- Hf₀.₅Zr₀.₅O₂ with the antipolar Pbca structure, lattice-matched to the polar phase's (001) plane under 0% biaxial strain, own minimum-energy orientation, cation disorder from a single Hf₁₆Zr₁₆O₆₄ SQS: DFT (r2SCAN) (remark: not checked against measurements) smallest pseudocubic lattice constant 5.029 angstrom, second-longest pseudocubic lattice parameter 5.051 angstrom, pseudocubic long-axis length 5.267 angstrom
- gas-phase silylation MoO2(acac)2 + SiH4 → MoO2(SiH3)(acac) + Hacac, Hacac: acetylacetone (enol), acac: acetylacetonate: PBE0-D3(BJ)//ωB97X-D3(BJ) (remark: not checked against measurements; a species has a lower, rearranged form) ΔrH(298 K) 84.4 kJ mol⁻¹